Relaxed structures from a DFT study of a free-standing (0001) film of 6 cation layers cut from wurtzite (P63mc) GaN; 2×2 cell, with 4 × (OH⁻ added on the positive face and H⁺ added on the negative face) per 35 Å² cell

They can include metastable forms, forms that only their symmetry keeps from distorting, and reference structures, such as a clean host or a free molecule. Many lattices were held, and may come from another functional. Learned potentials proposed many of the starting structures, and made any amorphous part.

A film (24 Ga, 8 H, 24 N and 4 O atoms), relaxed in r2SCAN+rVV10:
60
Lattice="6.3693 0 0 3.1847 5.516 0 0 0 31" pbc="T T F"
H 3.178 1.839 6.986
H 6.365 1.839 6.986
H 4.771 4.597 6.986
H 7.957 4.596 6.986
N 3.179 1.838 8.009
N 6.364 1.838 8.009
N 4.771 4.596 8.009
N 7.956 4.596 8.009
Ga 1.587 0.918 8.669
Ga 4.771 0.919 8.668
Ga 3.179 3.676 8.669
Ga 6.363 3.677 8.669
N 1.586 0.92 10.57
N 4.771 0.92 10.568
N 3.18 3.678 10.57
N 6.363 3.679 10.569
Ga 3.179 1.839 11.283
Ga 6.363 1.84 11.28
Ga 4.771 4.598 11.284
Ga 7.956 4.598 11.28
N 3.179 1.839 13.183
N 6.362 1.843 13.179
N 4.771 4.6 13.185
N 7.957 4.6 13.179
Ga 1.583 0.925 13.887
Ga 4.773 0.921 13.887
Ga 3.176 3.679 13.885
Ga 6.368 3.681 13.886
N 1.573 0.931 15.788
N 4.774 0.921 15.788
N 3.174 3.676 15.785
N 6.372 3.687 15.785
Ga 3.181 1.834 16.486
Ga 6.349 1.856 16.505
Ga 4.77 4.598 16.463
Ga 7.962 4.605 16.513
N 3.175 1.814 18.383
N 6.336 1.877 18.417
N 4.767 4.599 18.352
N 7.976 4.607 18.419
Ga 1.555 0.913 19.007
Ga 3.211 3.653 19.081
Ga 6.353 3.728 19.101
Ga 4.767 0.93 19.181
O 1.488 0.844 20.835
N 3.307 3.556 20.944
O 6.332 3.932 20.928
N 4.713 0.92 21.075
Ga 2.93 1.757 21.755
Ga 8.137 4.463 21.789
Ga 4.71 4.548 22.043
Ga 6.242 1.696 22.18
O 7.826 2.741 22.71
O 9.498 5.422 22.917
N 2.769 0.342 23.156
N 5.112 2.965 23.278
H 3.625 0.019 23.605
H 4.291 2.602 23.76
H 2.157 0.66 23.905
H 5.734 3.29 24.014

A film (24 Ga, 8 H, 24 N and 4 O atoms), relaxed in r2SCAN+rVV10:
60
Lattice="6.3693 0 0 3.1847 5.516 0 0 0 31" pbc="T T F"
H 3.189 1.839 6.987
H 6.376 1.839 6.987
H 4.782 4.597 6.987
H 7.968 4.596 6.987
N 3.19 1.839 8.011
N 6.375 1.839 8.011
N 4.783 4.597 8.011
N 7.968 4.597 8.011
Ga 1.598 0.919 8.67
Ga 4.783 0.92 8.668
Ga 3.191 3.677 8.67
Ga 6.375 3.678 8.669
N 1.598 0.919 10.572
N 4.782 0.92 10.57
N 3.19 3.677 10.572
N 6.374 3.678 10.571
Ga 3.19 1.838 11.284
Ga 6.374 1.839 11.282
Ga 4.782 4.597 11.286
Ga 7.967 4.597 11.281
N 3.191 1.837 13.187
N 6.376 1.84 13.183
N 4.784 4.596 13.189
N 7.97 4.598 13.183
Ga 1.596 0.921 13.892
Ga 4.786 0.919 13.891
Ga 3.188 3.676 13.891
Ga 6.381 3.678 13.889
N 1.593 0.922 15.796
N 4.792 0.92 15.795
N 3.189 3.672 15.793
N 6.389 3.68 15.791
Ga 3.198 1.83 16.494
Ga 6.371 1.85 16.51
Ga 4.789 4.588 16.471
Ga 7.976 4.604 16.516
N 3.198 1.814 18.394
N 6.372 1.869 18.424
N 4.794 4.579 18.365
N 7.992 4.613 18.424
Ga 1.585 0.897 19.005
Ga 3.216 3.658 19.088
Ga 6.388 3.716 19.116
Ga 4.799 0.933 19.189
O 1.536 0.782 20.839
N 3.271 3.573 20.951
O 6.367 3.879 20.956
N 4.75 0.969 21.078
Ga 2.966 1.74 21.714
Ga 8.083 4.459 21.936
Ga 4.705 4.51 21.981
Ga 6.275 1.694 22.215
O 1.536 2.638 22.76
O 2.998 0.16 22.984
N 3.156 5.393 22.997
N 5.155 2.991 23.292
H 2.635 0.383 23.849
H 4.347 2.619 23.789
H 5.787 3.348 24.006
H 3.176 5.32 24.013

A film (24 Ga, 8 H, 24 N and 4 O atoms), relaxed in r2SCAN+rVV10:
60
Lattice="6.3693 0 0 3.1847 5.516 0 0 0 31" pbc="T T F"
H 3.183 1.845 6.978
H 6.369 1.845 6.978
H 4.776 4.601 6.978
H 7.961 4.6 6.978
N 3.184 1.844 8.001
N 6.369 1.844 8.001
N 4.776 4.601 8.001
N 7.961 4.601 8.001
Ga 1.592 0.924 8.661
Ga 4.776 0.924 8.661
Ga 3.184 3.682 8.663
Ga 6.369 3.683 8.663
N 1.591 0.922 10.562
N 4.776 0.923 10.561
N 3.184 3.681 10.563
N 6.368 3.682 10.563
Ga 3.183 1.842 11.276
Ga 6.368 1.842 11.275
Ga 4.776 4.6 11.279
Ga 7.961 4.601 11.278
N 3.183 1.842 13.176
N 6.367 1.844 13.176
N 4.775 4.602 13.181
N 7.962 4.603 13.18
Ga 1.589 0.928 13.886
Ga 4.776 0.927 13.887
Ga 3.183 3.678 13.887
Ga 6.371 3.681 13.885
N 1.583 0.933 15.787
N 4.776 0.933 15.79
N 3.184 3.672 15.789
N 6.376 3.685 15.786
Ga 3.18 1.831 16.51
Ga 6.362 1.851 16.517
Ga 4.779 4.606 16.466
Ga 7.968 4.613 16.491
N 3.168 1.813 18.423
N 6.353 1.869 18.424
N 4.78 4.61 18.357
N 7.988 4.623 18.388
Ga 3.208 3.671 19.016
Ga 1.556 0.904 19.108
Ga 6.377 3.736 19.088
Ga 4.773 0.928 19.188
O 3.305 3.654 20.843
O 1.392 0.79 20.936
N 6.415 3.876 20.951
N 4.811 0.895 21.083
Ga 6.398 2.091 21.799
Ga 8.163 4.449 21.764
Ga 4.857 4.599 22.053
Ga 3.378 1.836 22.189
O 1.677 2.682 22.717
O 4.892 2.791 22.928
N 3.1 5.018 23.165
N 2.842 0.223 23.287
H 6.137 0.405 23.614
H 6.752 5.212 23.772
H 3.131 4.33 23.916
H 2.249 0.601 24.022

A film (24 Ga, 8 H, 24 N and 4 O atoms), relaxed in r2SCAN+rVV10:
60
Lattice="6.3693 0 0 3.1847 5.516 0 0 0 31" pbc="T T F"
H 3.182 1.838 6.979
H 6.368 1.838 6.979
H 4.775 4.595 6.979
H 7.96 4.594 6.979
N 3.182 1.837 8.003
N 6.367 1.838 8.003
N 4.775 4.595 8.003
N 7.96 4.595 8.003
Ga 1.59 0.918 8.662
Ga 4.775 0.918 8.662
Ga 3.183 3.676 8.663
Ga 6.367 3.676 8.663
N 1.59 0.918 10.565
N 4.775 0.918 10.564
N 3.183 3.677 10.566
N 6.368 3.677 10.566
Ga 3.183 1.837 11.278
Ga 6.367 1.838 11.277
Ga 4.776 4.596 11.281
Ga 7.961 4.596 11.28
N 3.183 1.838 13.18
N 6.367 1.839 13.18
N 4.777 4.597 13.186
N 7.963 4.598 13.184
Ga 1.589 0.924 13.888
Ga 4.776 0.922 13.891
Ga 3.184 3.674 13.892
Ga 6.371 3.676 13.89
N 1.585 0.929 15.791
N 4.774 0.926 15.795
N 3.187 3.67 15.797
N 6.376 3.677 15.794
Ga 3.179 1.828 16.513
Ga 6.362 1.841 16.52
Ga 4.783 4.604 16.474
Ga 7.967 4.606 16.498
N 3.165 1.818 18.429
N 6.348 1.849 18.429
N 4.791 4.612 18.369
N 7.984 4.613 18.398
Ga 3.216 3.675 19.012
Ga 1.557 0.908 19.123
Ga 6.378 3.707 19.095
Ga 4.762 0.924 19.196
O 3.339 3.69 20.846
O 1.426 0.808 20.963
N 6.424 3.796 20.957
N 4.756 0.864 21.085
Ga 8.164 4.448 21.721
Ga 6.435 2.005 21.942
Ga 4.895 4.57 21.989
Ga 3.366 1.821 22.225
O 1.732 2.76 22.767
N 4.906 2.788 23.005
O 3.147 5.265 22.992
N 2.802 0.202 23.301
H 6.714 5.205 23.797
H 3.136 4.837 23.856
H 2.178 0.571 24.015
H 4.961 2.84 24.021

A film (24 Ga, 8 H, 24 N and 4 O atoms), relaxed in r2SCAN+rVV10:
60
Lattice="6.3693 0 0 3.1847 5.516 0 0 0 31" pbc="T T F"
H 3.186 1.839 6.989
H 6.371 1.839 6.989
H 4.779 4.595 6.989
H 7.963 4.595 6.989
N 3.186 1.838 8.013
N 6.371 1.839 8.013
N 4.778 4.596 8.012
N 7.963 4.596 8.013
Ga 1.594 0.919 8.673
Ga 4.779 0.919 8.673
Ga 3.186 3.677 8.674
Ga 6.371 3.677 8.674
N 1.593 0.919 10.573
N 4.778 0.919 10.573
N 3.186 3.678 10.574
N 6.37 3.678 10.574
Ga 3.185 1.838 11.287
Ga 6.37 1.839 11.288
Ga 4.778 4.597 11.291
Ga 7.963 4.597 11.29
N 3.186 1.837 13.186
N 6.37 1.839 13.188
N 4.778 4.596 13.193
N 7.964 4.598 13.191
Ga 1.593 0.922 13.898
Ga 4.778 0.922 13.898
Ga 3.185 3.673 13.898
Ga 6.372 3.676 13.898
N 1.591 0.924 15.8
N 4.779 0.925 15.799
N 3.184 3.666 15.799
N 6.375 3.677 15.8
Ga 3.186 1.827 16.524
Ga 6.368 1.839 16.524
Ga 4.777 4.597 16.485
Ga 7.968 4.605 16.501
N 3.182 1.813 18.438
N 6.366 1.847 18.429
N 4.771 4.593 18.378
N 7.982 4.615 18.398
Ga 1.576 0.895 19.11
Ga 3.19 3.668 19.055
Ga 6.38 3.712 19.089
Ga 4.786 0.915 19.199
O 1.491 0.812 20.949
O 3.218 3.667 20.893
N 6.384 3.828 20.941
N 4.821 0.916 21.095
Ga 6.337 2.085 21.838
Ga 8.018 4.545 21.952
Ga 4.807 4.565 21.96
Ga 3.333 1.884 22.117
N 1.624 2.654 22.844
O 4.83 2.807 22.952
O 3.152 0.016 23.055
N 3.221 5.069 23.187
H 6.339 0.459 23.649
H 1.572 2.66 23.863
H 3.316 4.382 23.933
H 3.038 0 24.011
